DFT results

We ran PET-OMat-S (machine-learned potential) on NiPtS2 (I4_122) and found that its volume per atom is 17.4 Å³/atom.